Compound; Space group; expt.; Functional; Remark; Formation energy [eV per atom]
Y5CoLi4; P4/mmm; -; DFT (r2SCAN); -; 0.1
SrSO3; P21/m; SrSO3 (phase not stated): formation enthalpy = -1177 kJ/mol (298 K); TPSS; -; -2.2
Ge₅S₃Se₆Te; P3m1, no. 156; -; hybrid DFT (HSE06); doubtful: it includes the strain energy of another functional's geometry; -0.1
GaIn₂PtZr₄; I4/mmm, no. 139; -; DFT (PBEsol); -; -0.6
PtSnZrS₆; P3̄1c, no. 163; -; optB88-vdW; doubtful: it includes the strain energy of another functional's geometry; -1.0
GaLaO₃; Pm3̄m, no. 221; -; RPA@r2SCAN; -; -2.9
Bi₂MgO₆; Cmmm, no. 65; -; MACE-MPA-0 (machine-learned potential); -; -1.4
Au₉MnTa₂; P4/mmm, no. 123; -; optPBE-vdW; -; 0.2
Sn₂NiCu₄Ag; Pm, no. 6; -; WC; -; 0.0
Hg₂GeSiP₄; I4̄, no. 82; -; DFT (PBEsol); -; -0.1
NbTaY₂O₈; P2, no. 3; -; DFT (LDA); doubtful: it includes the strain energy of another functional's geometry; -3.6
NiPd₂CoGe₈; C2, no. 5; -; DFT (LDA); doubtful: it includes the strain energy of another functional's geometry; -0.2